ordered Ag2HgSnSe1.5S2.5 [P1] by PBEsol => ΔE_mix vs. Pmn21 Ag2HgSnSe4 and Pmn21 Ag2HgSnS4 0.486 meV atom⁻¹
ordered Ag2HgSnSe0.5S3.5 [P1] by PBEsol => ΔE_mix vs. Pmn21 Ag2HgSnSe4 and Pmn21 Ag2HgSnS4 -0.558 meV atom⁻¹
Ag4Hg2Sn2Se7S [Pm] by MS-PBEl (remark: doubtful: it includes the strain energy of another functional's geometry) => ΔE_mix vs. Pmn21 Ag2HgSnSe4 and Pmn21 Ag2HgSnS4 0.308 meV atom⁻¹